## InGaZnO₄ (amorphous), O atom (bonded to 1 In, 1 Ga and 1 Zn; 2.11 Å from the defect) at an O vacancy (charge +2; the missing O was bonded to 2 In and 2 Zn; nearest metals Zn at 2.2 Å, In at 2.4 Å, In at 2.4 Å, Ga at 3.0 Å and Zn at 3.5 Å)
r²SCAN results
remark: such values missed their lab check; a learned potential made the glass; includes a lasting rearrangement of the glass
¹⁷O quadrupole coupling C_Q (eQV_zz/h): 3.55 MHz
quadrupole asymmetry parameter η: 0.50